First-principles data

Q: What does LAK on r2SCAN geometries give for an O atom (neighbours Ga at 1.79 Å (which has 4 O), Ga at 1.82 Å (4 O), In at 2.55 Å (4 O); 2.3 Å from the defect) at an O vacancy (charge 0; the missing O was bonded to 2 In and 1 Ga; nearest metals In at 1.0 Å, In at 2.2 Å, Ga at 2.9 Å, Ga at 3.4 Å and Zn at 3.7 Å) in a-InGaZnO4 (cooling rate 270 K/ps) (remark: such values missed their lab check; a learned potential made the glass; the structure isn't a minimum in HSE06)?
A: The NQCC C_Q for ¹⁷O is -5.53 MHz and the electric field gradient asymmetry parameter is 0.53.